Calculations on BaAu$_8$Zn$_4$ in I4/mmm, #139 with r²SCAN yield a Ba 5p orbital occupancy per atom of 6.0, a centroid of the occupied Ba 5p PDOS (E$_F$ = 0) of -13.33 eV, an Au 5d orbital occupancy per atom of 9.8, a centroid of the occupied Au 5d PDOS (E$_F$ = 0) of -4.66 eV, a Zn 3d orbital occupancy per atom of 10 and a centroid of the occupied Zn 3d PDOS (E$_F$ = 0) of -7.83 eV.

Calculations on Tl$_2$AgScF$_6$ in Fm-3m, #225 with r²SCAN yield a Tl 6s orbital occupancy per atom of 1.9, a VBM-referenced center of mass of the occupied Tl 6s partial DOS of -3.58 eV, a Tl 6p orbital occupancy per atom of 0.4, a VBM-referenced center of mass of the occupied Tl 6p partial DOS of -4.29 eV, an Ag 4d orbital occupancy per atom of 9.9 and a VBM-referenced center of mass of the occupied Ag 4d partial DOS of -0.70 eV.